{"compound": "SrAg4As2", "space_group": "R-3m", "method": "r²SCAN", "average volume per atom [Å³ per atom]": 21.0}
{"compound": "NaBaIrH6", "space_group": "F-43m", "method": "PBEsol, for one domain at 0 K", "abs(d33) [pC/N]": 0.0}